{"formula": "BeH(BH₄)", "sg": "I2₁2₁2₁, #24", "xc": "r2SCAN", "mass that the first step gives off as H2 [%]": 8.78}
{"formula": "LaSc(BH4)6", "sg": "P-31c", "xc": "r2SCANh", "mass that the first step gives off as H2 [%]": 2.49}
{"formula": "Sc₇Pd₃H₈", "sg": "P6₃mc, #186", "xc": "r2SCAN", "mass that the first step gives off as H2 [%]": 0.94}
{"formula": "MgBeH₄", "sg": "Pnma, #62", "xc": "r2SCAN", "mass that the first step gives off as H2 [%]": 5.40}
{"formula": "LaYH4", "sg": "P4/mmm", "xc": "r2SCAN", "mass that the first step gives off as H2 [%]": 0.87}
{"formula": "MgNiH₄", "sg": "I4/mcm, #140", "xc": "r2SCAN", "mass that the first step gives off as H2 [%]": 0.77}
{"formula": "Li₁₄Rh₃Be₂H₁₁", "sg": "I4mm, #107", "xc": "r2SCAN", "mass that the first step gives off as H2 [%]": 2.55}
{"formula": "CaPtH6", "sg": "R-3m", "xc": "r2SCAN", "mass that the first step gives off as H2 [%]": 0.84}